Q: What does DFT-r2SCAN give for an O atom (bonded to 2 In and 2 Zn; 2.99 Å from the defect) at an O vacancy holding one H (charge +1; as H on metal; the missing O was bonded to 2 In and 2 Zn; nearest metals Zn at 1.9 Å, In at 2.1 Å, Zn at 2.6 Å, In at 3.0 Å and In at 3.6 Å) in amorphous In-Zn mixed oxide with a molar In-to-Zn ratio of 1:1 (remark: such values missed their lab check; a learned potential made the glass)?
A: The quadrupole coupling C_Q of ¹⁷O is 1.93 MHz and the field-gradient asymmetry η is 0.20.

Q: What does DFT-r2SCAN give for an O atom (bonded to 4 Zn; 3.17 Å from the defect) at interstitial H (charge +1; as a hydroxyl; nearest metals Zn at 2.4 Å, Zn at 2.4 Å, Zn at 2.5 Å, Zn at 2.8 Å and Zn at 2.8 Å) in amorphous In-Zn oxide (In:Zn = 1:5) (remark: not checked against measurements; a learned potential made the glass; without the cell's charged background, about 0.2 eV higher per unit of positive charge; with the core hole its sign may differ)?
A: The initial-state O 1s binding-energy shift (relative to its element's mean in the defect-free film) is 0.24 eV and the initial-state O 1s binding-energy shift (relative to the same atom without the defect) is 0.02 eV.

Task: estimate the r²SCAN+rVV10//rev-vdW-DF2 result for HfNF_ad → HfN_ad + F_ad on the (100) facet of HfN terminated by both Hf and N (remark: this method puts whole depositions too far uphill).
Answer: reaction energy (each species adsorbed separately) 0.47 eV

Q: What does PBE0-D3(BJ)//ωB97X-D3(BJ) give for gaseous Te(NEtMe)2 (name: bis(ethylmethylamido)tellurium) (remark: not checked against measurements)?
A: The vertical ionization energy is 7.55 eV, the adiabatic electron affinity is 0.54 eV and the anion vertical detachment energy is 1.72 eV.

Q: What does rev-vdW-DF2 give for CCCC(CF2)O* on Al/Cu-terminated η2-CuAl(001), Miller indices in the b < c < a setting?
A: The net Bader charge on the adsorbate is -3.10 e, the work function change on adsorption (one adsorbate per 1.23 nm²) is 0.75 eV and the highest harmonic wavenumber of the adsorbate is 1686 cm-1.

Task: estimate the rev-vdW-DF2 result for (CH3)2NNH2 adsorbed on Ru(0001) already carrying 4.9 C2H5 adsorbates per square nanometre (periodic surface cell of 1.02 square nanometres) (remark: the layer has a lower arrangement that the search missed; the search may have missed a lower arrangement of the layer).
Answer: shortest bond from adsorbate N to surface Ru 2.23 Å, longest C-N bond length within the adsorbate 1.46 Å and N-N bond length within the adsorbate 1.45 Å

Task: estimate the DFT-r2SCAN result for the Al_La-N_O complex in hexagonal La2O3 (P-3m1, No. 164) (charge +4, at a 4-fold site of O, C1 symmetry, local vibrational mode: the 4th highest of 6).
Answer: share of the mode's kinetic energy (on the defect's Al) 0.41, share of the mode's kinetic energy (on an O 1.77 Å from the defect's Al, the higher in share of 2 such) 0.25, share of the mode's kinetic energy (on an O 1.77 Å from the defect's Al, the lower in share of 2 such) 0.22, share of the mode's kinetic energy (on an O 1.75 Å from the defect's Al) 0.07 and angle of the motion from the c axis (for the defect's Al) 29 degrees

Q: What does PBE0-D3(BJ)/SMD//B3LYP-D4 give for H3O⁺-assisted hydrolysis of Si(CH3)(OH)2–CH3 (a cluster mimicking low-k organosilica) at the Si–C bond in water (3 additional explicit water molecules, 1 M etchant, dissociative pathway) (remark: this method missed its lab check; the change with temperature is unreliable; probably too high, as the hydronium must stay beside the bond)?
A: The log10 of the Eyring rate per bond in s⁻¹ (80 °C, 1 mol/L of etchant) is -11.4 and the log10 of the Eyring rate per bond in s⁻¹ (160 °C, 1 mol/L of etchant) is -8.7.

Task: estimate the PBEsol ΔSCF on r²SCAN+rVV10 geometries result for a C atom (in C8H13Pt; bonded to 3 C) of reacted Pt(MeCp)Me3 (split into C8H13Pt (on Ge and Si) and CH3 (on Si)) on bare Si0.5Ge0.5(100), with buckled dimers (p(2×2)) (coverage 0.82 per nm²) (remark: not checked against measurements; one random arrangement of the alloy; other products may be lower; less sure, as electrons probably drifted into a level that the hole pulls down).
Answer: core-level C 1s binding-energy shift (relative to C bonded to 3 C and Pt in gaseous Pt(MeCp)Me3) -1.09 eV

Task: estimate the rev-vdW-DF2 result for the band of the symmetric Ru-O stretch of O bonded to three Cu and Ru (mixed with the antisymmetric Cu-O stretch of O bonded to three Cu and Ru; one mode per cell) at the reacting site after the step RuO4 → RuO3* + O* on bare Cu(111) (0.9 nm² cell) (remark: not checked against measurements; the product may have lower forms).
Answer: infrared intensity (per cell, field normal to the surface) 2.5 km/mol

Q: What does r²SCAN+rVV10//rev-vdW-DF2 give for the reaction CH2CHCH* → CHCHCH* + H* on Al-terminated Ni2Al3(10-11) (remark: not checked against measurements)?
A: The reaction energy (each species adsorbed separately) is -0.31 eV.

Task: estimate the DFT-r2SCAN result for a freestanding 0.39-nm-thick (0001)-oriented thin film of Al3Ir (P63/mmc, No. 194) (3 atomic layers thick, Al outermost and Al/Ir second on each side, 1.32 Å apart before relaxation, current in the [11-20] direction at 300 K) (remark: not checked against measurements; magnetic here, unlike the bulk, perhaps spuriously; another spin state competes).
Answer: ballistic conductance per width 3.39 G₀/nm, ballistic conductance per cross-sectional area 0.679 ×10¹⁵ S/m², ratio to the bulk's ballistic conductance per area 2.89, ratio to the bulk's conductivity (at the same constant relaxation time) 2.35 and share of the ballistic conductance in the majority spin channel 69 %

Q: What does HSE06 on r²SCAN geometries give for an O atom (bonded to 3 In; 2.90 Å from the defect) at interstitial H (charge -1; as H on metal; nearest metals In at 1.9 Å, In at 2.0 Å, In at 2.8 Å, In at 3.0 Å and In at 3.3 Å) in amorphous In2O3 (remark: such values missed their lab check; a learned potential made the glass; usually not the lowest form at this charge)?
A: The quadrupole coupling C_Q of ¹⁷O is 5.74 MHz.

Q: What does ωB97X-D3(BJ) (ωB97X-V for some structures) give for the addition WOF4(g) + Si2H6(g) → W(SiH3O)(SiH3)F4(g)?
A: The activation entropy at 298 K and 1 bar (from separated reactants, singlet path) is -163.2 J/(mol K) and the zero-point contribution to the activation enthalpy (from separated reactants, singlet path) is 7.7 kJ/mol.

Q: What does r²SCAN+rVV10 give for Pca2₁ Hf0.5Zr0.5O2 with 3.12% Ba on cation sites, compensated by vacancies on 1.56% of O sites (film orientation (001), biaxial strain 0%, one Zr16Hf15BaO63 SQS, switching path: uniform, polar ↔ spacer layer swap)?
A: The mean travel of the anions relative to the cations is 0.536 Å and the effective charge of an anion over its travel is -1.96 e.

Task: estimate the LAK on r²SCAN geometries result for a Zn atom (bonded to 4 O at 1.96 to 2.07 Å) in amorphous multicomponent oxide with In, Ga and Zn cations in a mole ratio of 2:1:3 (undefected host, quenched structure no. 3) (remark: such values missed their lab check; a learned potential made the glass).
Answer: quadrupole coupling C_Q of ⁶⁷Zn 19.0 MHz

Task: estimate the r²SCAN+rVV10 result for the reaction N-Zr(NEtMe)3* + N2H4 → N-Zr(NEtMe)2(NHNH2)* + HNEtMe (co-reactant's ligand exchange; following N-H* + Zr(NEtMe)4 → N-Zr(NEtMe)3* + HNEtMe; the grafted Zr is bonded to one NH and one NH2 of the surface) on β-Si3N4(0001) with 6.0 NH2 and 6.0 NH per nm² (1.50 nm² cell) (remark: not checked against measurements; includes a rearrangement of the surface).
Answer: adsorption energy before reaction (negative if bound) -0.86 eV

Q: What does TASK give for interstitial O near the SiO2/GaN interfaces on both polar faces (0.2 Å into the GaN from interface 1, the Ga face, (0001), of GaN against SiO2, bonded to 2 Ga + 1 N at charge +2, bonded to 3 Ga at charge -2) (remark: one site in one model; the same calculation in HSE06 missed its lab check)?
A: The transition level above valence band of GaN (0/-2) is 1.43 eV.

Task: estimate the r²SCAN ΔSCF result for a Zn atom (neighbours O at 1.81, 1.84 and 2.04 Å; nearest metal Zn at 2.79 Å; 2.12 Å from the defect) at an O vacancy (charge +2; the missing O was bonded to 1 Ga and 3 Zn; nearest metals Zn at 2.1 Å, Zn at 2.3 Å, Zn at 2.5 Å, Ga at 3.1 Å and Zn at 3.3 Å) in amorphous Ga-Zn mixed oxide with a molar Ga-to-Zn ratio of 1:2 (remark: not checked against measurements; a learned potential made the glass; includes a lasting rearrangement of the glass; without the cell's charged background, about 0.2 eV higher per unit of positive charge).
Answer: core-level Zn 2p binding-energy shift (relative to its element's mean in the defect-free film) 0.74 eV

Q: What does rev-vdW-DF2 give for SiH4 adsorbed on the Si-precovered (13.7 nm⁻²), Co/Si-terminated (100) surface of CoSi (periodic surface cell of 1.17 square nanometres) (remark: this method missed its lab check on clean surfaces; it may split as it lands; it binds differently on the clean surface)?
A: The change in adsorption energy from the clean surface (positive if weaker) is 0.80 eV.

Task: estimate the DFT-HSE06 result for an interfacial N dangling bond backed by two Ga and one Al, with F added, in Si3N4 on the polar faces of Al0.25Ga0.75N (depth 1.0 Å in the Al0.25Ga0.75N, N-polar (000-1) face against Si3N4, interface 2) (remark: one site in one model; the defect moves or rebonds away from this site; the site was built around H, so may be tight; a lower structure may be missing; the passivant doesn't stay bonded at the defect; its depth differs with its charge; not checked against measurements).
Answer: passivation reaction energy (negative if exothermic) exchanging atoms with F2 molecules (Fermi level at mid-gap of Al0.25Ga0.75N) -2.52 eV and passivation reaction energy (negative if exothermic) from HF, releasing 1/2 H2 (Fermi level at mid-gap of Al0.25Ga0.75N) 0.39 eV

Q: What does HSE06 + transition-state theory with a kT/h prefactor give for a Ge dangling bond (backed by two Si and one Ge) near the interface of SiO2 on relaxed Si0.25Ge0.75(001) (0.9 Å into the Si0.25Ge0.75 from interface 1, total charge 0, reaction: Ge-H + H′2 → Ge-H′ + HH′) (remark: one path at one site in one model; the products have a lower arrangement; this method missed its lab check)?
A: The log10 of the zero-point-corrected reverse rate per second (at 125 °C) is -15.1 and the log10 of the zero-point-corrected reverse rate per second (at 400 °C) is -3.4.

Task: estimate the r²SCAN molecular dynamics result for one impact of a neutral 35 eV Ar atom on WSe2 monolayer (incidence angle 0°, b = 0.51 Å from the topmost Se and b = 1.48 Å from W 1.7 Å below the top, T_slab = 0 K, depth below the uppermost host atom, negative above) (remark: one trajectory, not a mean).
Answer: kinetic energy of the slab (at 671.8 fs) 7.37 eV

Q: What does optB88-vdW//rev-vdW-DF2 give for the dissociation of adsorbed MoCl4 into adsorbed MoCl3 and Cl on Si-precovered Mo(321) (5.4 Si atoms per nm²) (periodic surface cell of 1.11 square nanometres) (remark: the same calculation in rev-vdW-DF2 missed its lab check on clean surfaces' barriers)?
A: The energy of the transition state relative to the gas-phase reactant is -3.67 eV and the energy of the transition state less that on the clean surface, both relative to the gas is 2.16 eV.